{"formula": "added nitrogen atom in amorphous Al60Ti40", "case": "averaged over amorphous models, bottleneck saddle of the minimum-barrier percolation path", "xc": "r2SCAN", "remark": "a learned potential made the glass", "distance from N to the nearest host atom [Å]": 1.86, "coordination number of N": 4.7}